Compound	Symmetry	System	Functional	Remark	Result
stack of α-In2Se3-type In2S3 (fourfold side down), α-In2Se3-type In2S3 (fourfold side down) and α-In2Se3-type In2S3 (fourfold side up) (bottom to top) in AbBcA BcCaB CbAaC stacking	-	stacking sequence read from the bottom up, capital letters denote anions	r²SCAN+rVV10	not checked against measurements; rough, as the gap is nearly or fully closed	interlayer binding energy per van der Waals gap 15.99 meV/Å²; ΔV (top vacuum − bottom vacuum) -1451.8 mV; vertical electric polarisation P_2D (upwards taken as positive) -12.855 pC/m
elementary step *SiOC(CH₃)(CHC(CH₃)(O)) → *acac + *Si over Ru(101̄1)	-	acac: acetylacetonate	optB88-vdW//rev-vdW-DF2	the same calculation in rev-vdW-DF2 missed its lab check	activation barrier relative to the adsorbed reactant 0.97 eV
gas-phase reaction RuHF2 → RuF + HF	-	-	PBE0-D3(BJ)	-	absolute value of the TS imaginary frequency 896 1/cm; Ru···H separation in the TS structure for the bond undergoing scission 1.717 Å; Ru···F separation in the TS structure for the bond undergoing scission 2.063 Å; d(F-H) of the forming bond in the transition state 1.157 Å
initially bare Si(100), with buckled dimers (p(2×2)), after adsorbing 6.8 Cl per nm²	-	reaction HCl(g) → Cl(surface) + 1/2 H2(g), 1.18 nm² cell	HSE06//r²SCAN+rVV10	r2SCAN+rVV10 missed its lab check on metals	mean ΔE_rxn from zero up to this coverage -1.69 eV
silicon dangling bond backed by one germanium, one oxygen and one silicon atom near the interface of HfO₂/SiO₂ on Si₀.₇₅Ge₀.₂₅(001) strained to the silicon lattice	-	0.6 Å into the Si0.75Ge0.25 from interface 1, the upper (001) face of Si0.75Ge0.25 against SiO2, total charge 0, reaction: Si• + H2 → Si-H + H	LC-ωPBE	one path at one site in one model; the released atom ends up bonded, not free; the same calculation in HSE06 missed its lab check	initial-state energy relative to the isolated neutral dangling bond and gas-phase H₂ 0.14 eV; transition-state energy relative to the isolated neutral dangling bond and gas-phase H₂ 1.29 eV; final-state energy relative to the isolated neutral dangling bond and gas-phase H₂ 0.16 eV; reaction energy for infinitely separated reactants and products 0.88 eV
a-InGaZnO (In:Ga:Zn = 1:1:4)	-	O atom (bonded to 1 In and 3 Zn at 1.88 to 2.13 Å), pristine, quenched model 4	DFT-r2SCAN	such values missed their lab check; a learned potential made the glass	electric quadrupole coupling constant C_Q of the O-17 nucleus -1.90 MHz; η (EFG) 0.65
polar orthorhombic Hf₀.₅Zr₀.₅O₂ (space group 29) with cation-site Gd at 6.25% and compensating O vacancies on 1.56% of the O sublattice	-	(111) film, equibiaxial strain 0%, one SQS realization, cell contents Hf₁₅Zr₁₅Gd₂O₆₃	r²SCAN+rVV10	-	average QTAIM atomic charge of Gd 2.20 e; average QTAIM atomic charge of Hf 2.73 e; average QTAIM atomic charge of Zr 2.68 e; average QTAIM atomic charge of O -1.36 e
tetragonal molybdenum disilicide	I4/mmm	Zn_Mo center, element-rich limits at μi = μi(pure element) or where a vacancy formation energy reaches zero, other compounds neglected	DFT-r2SCAN	not checked against measurements; may not be converged with the cell's size	dissolution energy of Zn from bulk Zn (Mo-rich) 4.15 eV; dissolution energy of Zn from bulk Zn (Si-rich) 2.74 eV
wurtzite cadmium selenide	P6₃mc	Clᵢ center	DFT-HSE06	a lower state may be missing; a further charge may be stable; this method missed its lab check	lower limit of the stable charge states -1 e
free-standing (100) film of 8 cation layers cut from body-centred tetragonal (P42/mnm) AlN	-	indexing cell: 5.3 × 5.3 × 3.1 Å, adsorbates: none	r²SCAN+rVV10	the same calculation in HSE06 missed its lab check; the k-mesh can miss a band edge	IP (bulk VBM, average of both sides) 6.22 eV
C diffusion in the Rh bulk	-	-	RPBE	the same calculation in r2SCAN missed its lab check	Q (formation + migration) 1.54 eV
zinc-blende aluminum phosphide	-	Ta_Al center, defect conc. 1E20/cm³, zero charge, 2 unpaired e⁻	PBEsol (partly with r²SCAN force constants) + T-matrix and Boltzmann transport	the same calculation in r2SCAN missed its lab check; leaves out scattering by the defect's spin or reorientation	lattice thermal conductivity (T = 300 K, boundary mean free path Λb = 20 nm) 9.10 W m⁻¹ K⁻¹; lattice thermal conductivity (T = 300 K, boundary mean free path Λb = 100 nm) 16.4 W m⁻¹ K⁻¹; lattice thermal conductivity (T = 300 K, boundary mean free path Λb = 1000 nm) 23.3 W m⁻¹ K⁻¹
Ir(111), with a quarter layer of O in fcc hollows (2×2)	-	C atom (bonded to H, 2 C and Mg, and to Ir of the surface) of intact adsorbed MgCp2, coverage 0.98 per nm²	PBEsol ΔSCF on r²SCAN+rVV10 geometries	its lab check passed, but had no case like this; partly dissociated, with a bond stretched by over 18%	C 1s core-electron binding energy (CEBE) from EF on a scale anchored to one measured line 284.10 eV
Ga at the fcc Cu Σ5 (310)[001] symmetric tilt GB	-	one impurity atom per 0.81 nm²	DFT-r2SCAN	not checked against measurements	solute segregation energy at the fracture surface, lowest-energy site of both surfaces, relative to a substitutional site in bulk Cu (negative means attraction to the surface) -0.49 eV
methylated amorphous SiO₂ as a model for SiOCH, with 2.8 Si–CH₃ nm⁻² and 1.4 OH nm⁻²	-	reaction O-H* + Ru(EtCp)2 → O-Ru(EtCp)* + EtCpH (Ru(EtCp)2 = bis(ethylcyclopentadienyl)ruthenium) at a full inhibitor layer of (dimethylamino)dimethyl(3,3,3-trifluoropropyl)silane (bound by SiMe2(C2H4CF3)(NMe2) + H* → SiC5H10F3* + C2H7N; 0.7 per nm²), A = 1.45 nm², P = 10 Pa	transition-state theory on HSE06-D3(BJ)//r²SCAN+rVV10	not checked against measurements; an unconfirmed saddle; includes a rearrangement of the surface; one patch of a glass that a learned potential made; the slab may have a lower form; with estimated vibrations	log10 of the site-normalised net rate (s⁻¹) at 150 °C, parallel reactions not considered -25.0; log10 of the site-normalised net rate (s⁻¹) at 250 °C, parallel reactions not considered -20.0; log10 of the site-normalised net rate (s⁻¹) at 350 °C, parallel reactions not considered -16.9
initially bare TiN(100), after replacing 1.4 N per nm² by 3 F each	-	removal of one surface atom as NF3(g), 0.71 nm² cell	r²SCAN+rVV10	not checked against measurements; an upper bound	removal energy at the easiest site found, with any ligands taken from the surface 16.38 eV